DFT results

[LAK on r2SCAN geometries] amorphous In-Ga-Zn oxide (In:Ga:Zn = 3:1:1), O atom (bonded to 3 In and 1 Ga; 3.37 Å from the defect) at an O vacancy (charge +2; the missing O was bonded to 2 In and 2 Zn; nearest metals Zn at 2.2 Å, In at 2.4 Å, In at 2.5 Å, Zn at 2.7 Å and Ga at 3.4 Å) (remark: such values missed their lab check; a learned potential made the glass): C_Q(¹⁷O) = -2.97 MHz
[r2SCAN meta-GGA] non-crystalline In-Ga oxide of metal composition In:Ga = 3:1, O atom (bonded to 2 In and 1 Ga; to 3 In and 1 Ga without the defect; 1.94 Å from the defect) at an O vacancy (charge +2; the missing O was bonded to 4 In; nearest metals In at 2.0 Å, In at 2.2 Å, In at 2.3 Å, In at 3.0 Å and Ga at 3.2 Å) (remark: such values missed their lab check; a learned potential made the glass): C_Q(¹⁷O) = 3.63 MHz, ηQ = 0.48
[HSE06 on r2SCAN geometries] amorphous In-Ga-Zn oxide (In:Ga:Zn = 5:1:3), O atom (bonded to 1 In, 1 Ga and 1 Zn; to 1 In, 1 Ga and 2 Zn without the defect; 2.89 Å from the defect) at an O vacancy (charge +2; the missing O was bonded to 2 In and 2 Zn; nearest metals Zn at 2.3 Å, In at 2.6 Å, Zn at 2.8 Å, In at 2.8 Å and Ga at 3.1 Å) (remark: such values missed their lab check; a learned potential made the glass; includes a lasting rearrangement of the glass): C_Q(¹⁷O) = 4.82 MHz
[HSE06 on r2SCAN geometries] melt-quenched amorphous InGaZnO4 (quench rate 3 K/ps), O atom (bonded to 3 In and 1 Zn at 1.94 to 2.39 Å), defect-free quenched configuration #7 (remark: such values missed their lab check; a learned potential made the glass): C_Q(¹⁷O) = 2.46 MHz
[r2SCAN meta-GGA] amorphous In-Zn oxide (In:Zn = 1:5), O atom (bonded to 1 In and 3 Zn; 2.59 Å from the defect) at an O vacancy holding two H (charge 0; as two H on metals; the missing O was bonded to 1 In and 3 Zn; nearest metals Zn at 2.0 Å, Zn at 2.1 Å, In at 2.4 Å, Zn at 2.6 Å and Zn at 2.6 Å) (remark: such values missed their lab check; a learned potential made the glass; the sign means little, as η is near 1): C_Q(¹⁷O) = -2.51 MHz, ηQ = 0.97
[r2SCAN with semicore states] amorphous In-Ga-Zn oxide (In:Ga:Zn = 2:1:1), O atom (bonded to 2 In, 1 Ga and 1 Zn at 1.89 to 2.43 Å), defect-free, quenched sample 2 (remark: such values missed their lab check; a learned potential made the glass): C_Q(¹⁷O) = -1.95 MHz
[LAK on r2SCAN geometries] non-crystalline In-Ga oxide of metal composition In:Ga = 1:2, O atom (bonded to 1 In and 2 Ga; 3.37 Å from the defect) at an O vacancy (charge 0; the missing O was bonded to 2 In and 1 Ga; nearest metals Ga at 1.6 Å, In at 1.9 Å, In at 2.4 Å, Ga at 3.0 Å and Ga at 3.4 Å) (remark: such values missed their lab check; a learned potential made the glass): C_Q(¹⁷O) = 5.16 MHz
[LAK on r2SCAN geometries] amorphous multicomponent oxide with In, Ga and Zn cations in a mole ratio of 1:2:1, O atom (bonded to 2 In, 1 Ga and 1 Zn; 3.92 Å from the defect) at interstitial H (charge -1; as H on metal; nearest metals Ga at 1.7 Å, Zn at 1.7 Å, Ga at 2.5 Å, Zn at 2.7 Å and Ga at 3.0 Å) (remark: such values missed their lab check; a learned potential made the glass; usually not the lowest form at this charge; includes a lasting rearrangement of the glass): C_Q(¹⁷O) = -1.47 MHz